compound, symmetry, case, method, median heat-carrier MFP [nm], median heat-carrier speed [km/s], median τ of heat-carrying phonons [ps]
BaSb2O6, P-31m, at 600 K, DFT (r2SCAN), 11, 2.7, 5.2
D023 Pd₃In, -, T/K = 600, DFT (r2SCAN), 3.1, 2.1, 1.4
MnSb₂O₆ (manganese(II) antimonate), P3̄1m, T/K = 600, r²SCAN+U, 18, 3.0, 5.1
magnesium zirconium nickel antimonide MgZrNi₂Sb₂, I4̄2d, T/K = 300, DFT (r2SCAN), 48, 2.9, 14
α-Ti, P63/mmc, at 300 K, DFT (r2SCAN), 12, 3.2, 3.5
otavite (cadmium(II) carbonate), -, T/K = 600, DFT (r2SCAN), 7.1, 2.4, 2.8
CaGa2As2, P63/mmc, at 600 K, DFT (r2SCAN), 16, 2.4, 6.6
In2VO5, Pna21, at 600 K, r²SCAN+U, 21, 3.1, 5.0
EuI2, Pbca, at 300 K, r²SCAN+rVV10, 12, 1.2, 9.2
SrPb₂O₂Se, P2₁/m, T/K = 300, DFT (r2SCAN), 7.2, 1.5, 7.0
21H-carborundum, -, T/K = 600, DFT (r2SCAN), 140, 6.7, 18
cesium terbium cadmium selenide CsTbCdSe₃, Cmcm, T/K = 600, r²SCAN+rVV10, 5.4, 1.5, 4.1
Sr5P8, C2/m, at 600 K, r²SCAN+rVV10, 14, 2.6, 4.9
strontium copper chromium oxide SrCuCr₂O₈, P1̄, T/K = 300, DFT (r2SCAN), 2.7, 2.2, 1.3
SrAlSiH, P3m1, T/K = 600, DFT (r2SCAN), 14, 3.0, 5.2
cobalt platinum oxide CoPt₃O₈, R3̄m, T/K = 600, r²SCAN+rVV10, 80, 3.6, 18
Zn₂InPN₄, Pmn2₁, T/K = 600, DFT (r2SCAN), 160, 3.5, 34
La₂TeF₄, R3̄m, T/K = 600, DFT (r2SCAN), 6.6, 2.3, 2.7
Y2Si2O7, Pnma, at 300 K, DFT (r2SCAN), 51, 3.6, 13
ZnMnGa4S8, C2, at 300 K, DFT (r2SCAN), 140, 2.7, 48
gallium aluminum nitride Ga₂AlN₃, Imm2, T/K = 300, DFT (r2SCAN), 380, 4.7, 78
LaNbO4, I41/a, at 600 K, DFT (r2SCAN), 3.4, 2.6, 1.1
BiSbTe, Pnma, T/K = 300, r²SCAN+rVV10, 13, 1.2, 12
Sn₃Se₂S₂, C2/m, T/K = 600, r²SCAN+rVV10, 7.6, 1.6, 5.2
SrMgGe₂O₆, C2/c, T/K = 600, DFT (r2SCAN), 17, 3.0, 4.7
CaAlSiO4(OH), P212121, at 300 K, DFT (r2SCAN), 36, 4.8, 6.8
Mg₂GeSiN₄, Pmn2₁, T/K = 300, DFT (r2SCAN), 250, 4.9, 47
EuBi₂O₄Br, P4/mmm, T/K = 300, DFT (r2SCAN), 38, 2.1, 19
ZnMn2O6, P-31m, at 600 K, r²SCAN+U, 7.2, 3.4, 2.1
potassium lithium telluride KLiTe, P4/nmm, T/K = 300, r²SCAN+rVV10, 20, 1.7, 12
wolframite-type scandium orthotantalate, -, T/K = 300, DFT (r2SCAN), 42, 2.9, 13
gadolinium ruthenium oxide GdRuO₄, C2/c, T/K = 300, DFT (r2SCAN), 45, 2.9, 15